Crystal & Space group & Functional & Splitting between the top two valence bands at the VBM [eV] \\
\hline
Ga$_2$Te$_5$ & #12 & a calculation of effective masses (r2SCAN on HSE06+D3's structure, without spin-orbit coupling) & 0.45 \\